Simulation summary

HSE06 on r2SCAN geometries gives a Zn atom (bonded to 3 O and 1 H; to 4 O without the defect; 1.77 Å from the defect) at an O vacancy holding one H (charge +1; as H on metal; the missing O was bonded to 1 In, 1 Ga and 2 Zn; nearest metals Ga at 1.9 Å, Zn at 2.0 Å, In at 2.3 Å, Zn at 2.6 Å and Ga at 3.5 Å) in amorphous InGaZnO4 with a low mass density of 5.53 g cm⁻³ (remark: such values missed their lab check; a learned potential made the glass) a QCC C_Q for Zn-67 of 19.8 MHz.